DFT results

β-Si$_{3}$N$_{4}$(0001) with NH$_{2}$ and NH coverages of 6.0 and 6.0 nm⁻², band of the antisymmetric N-H stretch of weakly hydrogen-bonded NH2 bonded to Hf and Si (one mode per cell) at the reacting site after the step N-H* + Hf(OMe)4 → N-Hf(OMe)3* + MeOH, supercell cross-section 1.5 nm² / r2SCAN+rVV10 (remark: such values missed their lab check in r2SCAN+rVV10; the product may have lower forms; rough for a hydrogen-bonded group) / band position with Morse anharmonic correction 3434 cm-1